Within r²SCAN+rVV10, one NO molecule in ordinary-density a-SiO2 constructed with a bond-switching algorithm (at one cell's bottleneck, in a ring of 9 Si and 9 O atoms, centred 2.1 Å from the nearest atom of the undisturbed glass, closest contact N to O 2.42 Å) (remark: not checked against measurements; the glass is a bond-switching model; the search can miss sites where the gas takes an electron or reacts) is found to have an activation energy for permeation, from the gas phase to the top of the easiest path through the glass of 0.64 eV, an Ea for diffusion (highest transition state on the easiest route through the glass vs. the most stable site) of 0.99 eV and a ZPVE contribution to the permeation energy barrier of 0.05 eV.

Within DFT-r2SCAN, intergranular nitrogen diffusion along the Σ3(112)[1-10] symmetrical tilt boundary in fcc iridium (remark: this method missed its lab check) is found to have an Arrhenius activation energy for diffusion along [1-10], including any point-defect formation term of 0.68 eV, an Arrhenius activation energy for diffusion along [11-1], including any point-defect formation term of 1.45 eV, a change in diffusion activation energy from bulk to boundary (direction of lowest activation energy) of -1.59 eV and an Ea,gb(min) − Ea,bulk + ΔE_seg of -2.23 eV.

Within optB86b-vdW, a bilayer of MoSiGeN4 (N-Si-N-Mo-N-Ge-N from the bottom) on MoSiGeN4 (N-Ge-N-Mo-N-Si-N from the bottom) sliding from AbBcBbA BcCaCcB to AbBcBbA CaAbAaC stacking (bottom-up stacking notation, uppercase anions) (remark: not checked against measurements) is found to have a Frenkel-Kontorova shear soliton energy of 1.553 eV/nm, a tensile domain-wall energy per unit length in the FK model of 2.623 eV/nm and a tensile domain-wall width w from the Frenkel-Kontorova (FK) model of 11.19 nm.

the gas-phase ion-pair formation e⁻ + GaMe2(iPr-amd) → GaMe2⁺ + iPr-amd⁻ + e⁻ (iPr-amd: N,N'-diisopropylacetamidinato) was studied in r²SCAN-D4//ωB97X-D3(BJ) (remark: not checked against measurements), where its thermochemical reaction threshold ΔE(0 K) equals 8.30 eV.

Zn-doped Si (Fd-3m, 7.7×10²⁰ cm⁻³, 1.56 at.% substitutional Zn) (neutral dopants arranged periodically, fixed undoped r2SCAN cell, without spin-orbit interaction) was studied in TASK on r²SCAN geometries (remark: the same calculation in HSE06 missed its lab check), where its m_opt (pristine host, rigid-band model, equal hole density) equals 0.362 m0 and its unscreened intraband plasma energy ħω_p of the dopant-free host with the Fermi level rigidly shifted to the same hole density equals 2.43 eV.

Within r²SCAN with HSE06 band edges, Fe substituting for Ta (Fe_Ta) in B-tantalum(V) oxide (remark: less sure for a partly filled d or f shell; a charge may not be stable; the host's gap is unsure; this method missed its lab check) is found to have a trap level Et − Ev (0/-) of 1.62 eV, a trap depth Ec − Et (0/-) of 3.12 eV, a trap level Et − Ev (-/2-) of 1.62 eV and a trap depth Ec − Et (-/2-) of 3.12 eV.

Within DFT-HSE06, Ga vacancy near the pseudomorphic In0.5Ga0.5As/InP(001) interface (5.2 Å inside the In0.5Ga0.5As layer from interface no. 1, 4-fold As coordination) (remark: one site in one model; the defect moves or rebonds away from this site; not converged with the cell's size; a broken-symmetry spin state; this method missed its lab check) is found to have a Hubbard U of the defect level, U_eff, with q = 0 as the middle charge state of -0.39 eV.

Within r²SCAN with semicore states, an O atom (bonded to 3 Ga at 1.84 to 1.96 Å) in amorphous Ga2O3 (defect-free, quenched sample 8) (remark: such values missed their lab check; a learned potential made the glass) is found to have a ¹⁷O quadrupolar coupling constant C_Q of 3.04 MHz.

Within ωB97M-V//ωB97X-D3(BJ), the gas-phase dissociative ionization e⁻ + MoO2H(iPr-amd) → MoO2H⁺ (rearranged) + iPr-amd + 2 e⁻ (iPr-amd: N,N'-diisopropylacetamidinato) (remark: not checked against measurements) is found to have a thermochemical reaction threshold ΔE(0 K) of 12.40 eV.

gaseous Ta(OH)(OtBu)2 (name: bis(tert-butoxo)(hydroxo)tantalum) was studied in ωB97M-V//ωB97X-D3(BJ) (remark: not checked against measurements; the ion is at best metastable), where its EA_ad equals -0.33 eV.

The band of the in-plane vibration of H bonded to three Mo (mixed with the up-and-down vibration of H bonded to three Mo; the 3rd highest in wavenumber of 3 such; 2 modes per cell) at the reacting site after the step SiH3* → SiH2* + H* (earlier: SiH4 dissociates at its bond to H) on pristine Mo(110) slab (in-plane cell area of 1.1 nm²) was studied in r²SCAN+rVV10 (remark: such values missed their lab check in r2SCAN+rVV10; the product may have lower forms), where its intensity-weighted mean harmonic frequency equals 790 cm^-1 and its harmonic band position after H → D exchange equals 559 cm^-1.

Within DFT-r2SCAN, ZrO2:Nd (6.25 cat%) in the monoclinic P21/c phase with compensating V_O on 1.56% of sites (film constrained in plane to the (111) net of the polar phase, biaxially strained by +2%, own lowest-energy orientation, alloy modeled by one Zr30Nd2O63 SQS) (remark: not checked against measurements) is found to have an energy relative to the polar orthorhombic Pca2_1 film of -4.8 meV per formula unit.

Within RPBE on r²SCAN geometries, Sc migration by the vacancy mechanism in Ni2Al3 (P-3m1) (on Al's site, paired with a vacancy of Al) (remark: the same calculation in r2SCAN missed its lab check; an upper bound) is found to have an extrinsic diffusion activation energy (fixed vacancy concentration) of 0.57 eV.

An O atom (neighbours Ga at 1.83 Å (which has 3 O), Ga at 1.88 Å (4 O), Zn at 2.01 Å (4 O); 1.74 Å from the defect) at an O vacancy (charge 0; the missing O was bonded to 1 In, 1 Ga and 1 Zn; nearest metals Zn at 2.1 Å, In at 2.3 Å, Ga at 2.5 Å, Ga at 2.6 Å and Zn at 3.2 Å) in amorphous indium gallium zinc oxide with an atomic ratio of In:Ga:Zn = 3:2:1 was studied in r²SCAN ΔSCF (remark: not checked against measurements; a learned potential made the glass), where its EB(O 1s) − ⟨EB(O 1s, defect-free film)⟩ equals 0.01 eV.

A surface Ge atom (bonded to 3 Ge, and to S of the adsorbate; 0.7 Å below the adsorbate-free surface's top heavy atom) beside intact adsorbed H2S on Ge(100)-p(2×2) (clean, buckled dimers) (adsorbed at an areal density of 0.78/nm²) was studied in r²SCAN ΔSCF on r²SCAN+rVV10 geometries (remark: its lab check passed, but had no case like this; a 3p hole stands in for the 3d one), where its BE(Ge 3d5/2) relative to E_vac of the surface prior to adsorption (single-line experimental calibration) equals 34.16 eV, its Ge 3d5/2 binding energy shift relative to the substrate peak equals 0.36 eV, its initial-state contribution to the Ge 3d5/2 core-level shift relative to the substrate peak equals 0.28 eV and its Ge 3d5/2 core-level shift from the substrate line (final-state part only) equals 0.08 eV.

Within r²SCAN with HSE06 band edges, a Ru interstitial defect (Ru_i) in zinc-blende ZnS (F-43m) (remark: a lower state may be missing; such peaks were too low in GaN) is found to have a free-to-bound emission peak (radiative electron capture, initial q = +2) of 1.52 eV.

C at the Σ11 (332)[1-10] symmetric tilt grain boundary in bcc W (most stable site, one solute atom per 0.94 nm²) was studied in DFT-r2SCAN, where its d_min(C-W) at the C solute equals 2.09 Å, its Bader charge of the C solute equals -1.69 e and its Voronoi volume of the C solute equals 10.1 Å3.

Within transition-state theory on r²SCAN+rVV10 with PBEsol's prefactor, the isolated Ir adatom on Hf(0001) at an A step (square microfacet) (remark: this method missed its lab check on barriers; the program warned about an electronic state; the slab's magnetism may be an artefact; the prefactor is assumed, and may be tenfold off) is found to have a step-down hop rate per path at 25 °C of 0.025 s⁻¹, a step-down hop rate per path at 100 °C of 17 s⁻¹, a step-down hop rate per path at 250 °C of 28000 s⁻¹ and a step-down hop rate per path at 400 °C of 1.7e+06 s⁻¹.

Within ωB97M-V/SMD//B3LYP-D4, the aqueous cleavage of the Zn-O bond of Zn(OH)(H2O)2-OZn(OH)(H2O)2 (a cluster model of an oxide of In, Ga, Zn or Sn, such as IGZO or ITO) by water (helped by NH3) (hydrolysis reaction, 3 additional explicit waters, etchant concentration 1 mol/L) (remark: this method missed its lab check; includes the metal's uptake of water; the metal may hold too few waters; forms with a further bridge, which can be much lower, were left out) is found to have an electronic activation energy ΔE‡ for breaking the Zn–O bond, referenced to infinitely separated reactants of -59.2 kJ mol⁻¹.

Within HSE06 on r²SCAN+rVV10 geometries, polar orthorhombic (Pca21) HfO2 with Ti on 12.5% of the cation sites (clamped to the polar phase's (111) plane at +2% biaxial strain, in its own lowest orientation, one quasi-random Hf28Ti4O64 cell) (remark: not checked against measurements) is found to have a calculated VBM–CBM gap (counting any defect levels) of 4.63 eV.

Hg substituting for In (Hg_In) in zinc-blende indium(III) phosphide (F-43m) (lowest-energy structure taken separately for each charge) was studied in DFT-HSE06, where its charge-state -1 relaxation volume, Fermi level pinned to the valence band edge equals -0.7 Å3, its relaxation volume in charge state -1 with the Fermi level at the conduction band minimum equals -14.9 Å3, its sensitivity of the defect formation energy to biaxial tensile strain in the (001) plane, charge state -1, electron chemical potential at the VBM equals 3 meV/% and its strain derivative of the defect formation energy under uniaxial tension along [110], charge state -1, Fermi level at the VBM equals 1 meV/%.

inward diffusion of C at the Si-terminated MnP-type RhSi(011) surface (axes b < a < c, 1.3 C atoms/nm², from its most stable site on the surface to that up to 2.15 Å deep) was studied in rev-vdW-DF2 + harmonic transition-state theory (remark: not checked against measurements; a lower route may have been missed), where its base-10 logarithm of the rate constant in s⁻¹ at 200 °C equals -3.2, its base-10 logarithm of the rate constant in s⁻¹ at 300 °C equals -0.4 and its base-10 logarithm of the rate constant in s⁻¹ at 400 °C equals 1.6.

Within HSE06 ΔSCF on r²SCAN+rVV10 geometries, a C atom (bonded to O and Co, and to O of the surface; one of 2 alike) of intact adsorbed CoCp(CO)2 on clean monoclinic HfO2(001) surface (adsorbed at an areal density of 0.95/nm²) (remark: its lab check passed, but had no case like this; the surface is metastable, as it has a lower form; a bond of the surface opens; less sure, as electrons probably drifted into a level that the hole pulls down) is found to have a BE(C 1s) relative to E_vac of the surface prior to adsorption (single-line experimental calibration) of 292.91 eV.

Y substituting for Al complexed with Sc substituting for Al (Y_Al–Sc_Al) in w-aluminum nitride (charge -1, spin 1/2, about C1 symmetry, nucleus: N with 4 Al at 1.87 to 1.93 Å, 3.62 Å from the atom with the most spin) was studied in PBEsol on HSE06 geometries (remark: the sign means little, as η is near 1), where its quadrupolar coupling constant CQ for nitrogen-14 equals 0.14 MHz.